{"formula": "InAlGa2P4", "sg": "Cm", "case": "(010) surface plane, 7.9 Å thick film", "xc": "PBE", "E_surf [J/m2]": 0.61}
{"formula": "Au2Cu3", "sg": "C2/m", "case": "(001) surface, 16.7 Å film", "xc": "PET-OMat-S (machine-learned potential)", "E_surf [J/m2]": 1.15, "experimental value": "Cu0.6Au0.4 (alloy): mean surface energy 0.93 J/m² (1123 K)"}
{"formula": "ordered Ge0.5Si0.5O2", "sg": "P-421m", "case": "(100) surface plane, 4.4 Å thick film", "xc": "PBEsol", "remark": "doubtful: it includes the strain energy of another functional's geometry", "E_surf [J/m2]": 0.74}
{"formula": "C54-TiSi2", "case": "(001) surface plane, 8.6 Å thick film", "xc": "PBE", "E_surf [J/m2]": 1.92}